DFT results

| Crystal | Space group | System | Method | Remark | Result |
|---|---|---|---|---|---|
| Zr2S3Se | No. 156 | antimony substituting for sulfur (Sb_S) (site 1 of 3), 1 in every 12 substituted | HSE06 | doubtful | net spin moment of the cell 0.000 μB; largest spin moment on one atom 0.000 μB |
| GeSn3O8 | No. 71 | nitrogen substituting for oxygen (N_O) (site 3 of 3), 1 in every 16 substituted | r2SCAN+rVV10 | - | net spin moment of the cell 1 μB; largest spin moment on one atom 0.619 μB |
| YScNb2O8 | No. 3 | neutral native niobium interstitial (Nb_i), periodic cell with 24 atoms | SCAN | - | net spin moment of the cell 1 μB; largest spin moment on one atom 0.425 μB |
| rutile HfO2 | No. 136 | neutral hafnium vacancy defect (Vac_Hf), periodic cell with 24 atoms | LAK | - | net spin moment of the cell 4.001 μB; largest spin moment on one atom 0.652 μB |
| Ge3N4 | P31c | neutral N vacancy (site 4 of 4), 28-atom cell | r2SCAN | - | net spin moment of the cell 1 μB; largest spin moment on one atom 0.129 μB |
| α-CdP2 | - | neutral phosphorus vacancy defect (Vac_P) (site 1 of 2), periodic cell with 24 atoms | r2SCAN | - | net spin moment of the cell 0.999 μB; largest spin moment on one atom 0.220 μB |
| Si5C3 | No. 215 | neutral native carbon interstitial (C_i), periodic cell with 32 atoms | PBEsol | - | net spin moment of the cell 1.995 μB; largest spin moment on one atom 0.321 μB |
| InGa4AlN6 | No. 8 | neutral gallium vacancy defect (Vac_Ga) (site 3 of 4), periodic cell with 36 atoms | LDA | doubtful: the moment doesn't fit the electron count, so bands are partly filled on this k-mesh | net spin moment of the cell 2.739 μB; largest spin moment on one atom 0.403 μB |
| K2NiF4-type Rb2CdCl4 | - | neutral cadmium vacancy defect (Vac_Cd), periodic cell with 35 atoms | LDA | - | net spin moment of the cell 0.000 μB; largest spin moment on one atom 0.000 μB |
| SrAu2O4 | I41/a | Sc substituting for Sr, 1 in 4 | r2SCAN | doubtful: the moment doesn't fit the electron count, so bands are partly filled on this k-mesh | net spin moment of the cell 0.776 μB; largest spin moment on one atom 0.086 μB |
| Sn3Ge3N8 | No. 6 | neutral tin vacancy defect (Vac_Sn) (site 1 of 3), periodic cell with 28 atoms | PBE | - | net spin moment of the cell 4.001 μB; largest spin moment on one atom 0.593 μB |
| In3GaSe3S | No. 156 | carbon substituting for gallium (C_Ga), 1 in every 4 substituted | LDA | doubtful: the moment doesn't fit the electron count, so bands are partly filled on this k-mesh | net spin moment of the cell 0.511 μB; largest spin moment on one atom 0.025 μB |
| MgCdZnO3 | Cm | Ag substituting for Cd (site 1 of 2), 16.7% Ag | r2SCAN | - | net spin moment of the cell 1 μB; largest spin moment on one atom 0.336 μB |
| HfSSe | - | neutral selenium vacancy defect (Vac_Se) (site 1 of 3) in a sheet, periodic cell with 27 atoms | SCAN | doubtful: the moment doesn't fit the electron count, so bands are partly filled on this k-mesh | net spin moment of the cell 0.504 μB; largest spin moment on one atom 0.043 μB |
| ZnS | No. 156 | chlorine substituting for sulfur (Cl_S) (site 8 of 8), 12.5% Cl-doped | LDA+U | doubtful | net spin moment of the cell 0.225 μB; largest spin moment on one atom 0.045 μB |
| Ge3Si3N8 | R3 | C substituting for N (next to 1 Ge and 2 Si), 12.5% C | PBEsol | doubtful | net spin moment of the cell 0.200 μB; largest spin moment on one atom 0.072 μB |
| MgZnCl4 | C2/m | Bi substituting for Mg, under +1.6% of biaxial strain in the (100) plane ({0001} on the underlying hexagonal axes), 1 in 6 | optB88-vdW | - | net spin moment of the cell 1 μB; largest spin moment on one atom 0.431 μB |
| ScInAl2N4 | No. 160 | carbon substituting for nitrogen (C_N) (next to 3 Al and 3 In), 1 in every 16 substituted | PBE | doubtful: the moment doesn't fit the electron count, so bands are partly filled on this k-mesh | net spin moment of the cell 0.694 μB; largest spin moment on one atom 0.156 μB |
| Al5GaN6 | No. 157 | neutral native nitrogen interstitial (N_i), periodic cell with 36 atoms | PBE | - | net spin moment of the cell 1 μB; largest spin moment on one atom 0.676 μB |
| FeAs2 | No. 58 | germanium substituting for arsenic (Ge_As), 1 in every 16 substituted | PBEsol | doubtful | net spin moment of the cell 0.383 μB; largest spin moment on one atom 0.088 μB |
| CuMnO2 | P-1 | Li substituting for Cu, 1 in 8 | r2SCAN | - | net spin moment of the cell 0.000 μB; largest spin moment on one atom 3.673 μB |
| calcite-type ScBO3 | R-3c | Be substituting for B, 1 in 6 | PBE | doubtful | net spin moment of the cell 0.999 μB |
| VS2O8 | No. 146 | nitrogen substituting for oxygen (N_O) (site 8 of 8), 1 in every 24 substituted | revPBE | - | net spin moment of the cell 2 μB; largest spin moment on one atom 0.989 μB |
| In3GaO6 | No. 146 | lead substituting for indium (Pb_In) (site 3 of 3), 1 in every 12 substituted | revPBE | doubtful | net spin moment of the cell 0.481 μB; largest spin moment on one atom 0.115 μB |
| rock-salt SrS | Fm-3m | P substituting for S, 1 in 27 | LDA | - | net spin moment of the cell 1 μB; largest spin moment on one atom 0.569 μB |
| YNbO4 | No. 4 | neutral lithium interstitial defect (Li_i), periodic cell with 24 atoms | PBEsol | doubtful: the moment doesn't fit the electron count, so bands are partly filled on this k-mesh | net spin moment of the cell 0.770 μB; largest spin moment on one atom 0.207 μB |
| Na2ZnHfO4 | No. 12 | lanthanum substituting for hafnium (La_Hf), 25% La-doped | PBEsol | doubtful | net spin moment of the cell 0.345 μB; largest spin moment on one atom 0.062 μB |
| WSeS | P-6m2 | Sb substituting for S (site 1 of 2), 1 in 12 | r2SCAN | doubtful | net spin moment of the cell 0.013 μB; largest spin moment on one atom 0.002 μB |
| zinc-blende BeSe | F-43m | neutral H interstitial, 54-atom cell | LDA | doubtful: the moment doesn't fit the electron count, so bands are partly filled on this k-mesh | net spin moment of the cell 0.749 μB; largest spin moment on one atom 0.161 μB |
| BiSb3Se6 | - | neutral Se vacancy (site 4 of 6) in a sheet, 20-atom cell | LDA | doubtful | net spin moment of the cell 0.140 μB; largest spin moment on one atom 0.045 μB |
| LiGaSSe | No. 31 | lead substituting for gallium (Pb_Ga), 1 in every 8 substituted | PBEsol | - | net spin moment of the cell 1 μB; largest spin moment on one atom 0.175 μB |
| In5P3As2 | No. 119 | silicon substituting for indium (Si_In) (site 2 of 3), 20% Si-doped | LAK | doubtful | net spin moment of the cell 0.333 μB; largest spin moment on one atom 0.099 μB |